DFT results

rev-vdW-DF2 on r2SCAN+rVV10 geometries gives one CO molecule in vitreous GeSe₂ (at one supercell's bottleneck, with a closest O–Se contact of 2.87 Å and its centre 2.44 Å from the nearest atom of the empty host) (remark: not checked against measurements; a learned potential made the glass; what the saddle joins is unconfirmed; the top is approximate, as no saddle converged) a barrier to permeation (highest point of the easiest path through the glass, relative to the free gas) of 0.28 eV and a barrier to diffusion (highest point of the easiest path through the glass, relative to the lowest site) of 0.53 eV.
PBE0-D3(BJ) on r2SCAN+rVV10 geometries predicts that one Ar atom in vitreous TiSi₂O₆ (at one cell's bottleneck, in a ring of 2 Ti, 4 Si and 6 O atoms, centred 2.19 Å from the nearest atom of the undisturbed glass, closest contact Ar to O 2.67 Å) (remark: not checked against measurements; a learned potential made the glass; bonds of the glass change) has a barrier to permeation (highest point of the easiest path through the glass, relative to the free gas) of 1.41 eV and a barrier to diffusion (highest point of the easiest path through the glass, relative to the lowest site) of 1.64 eV.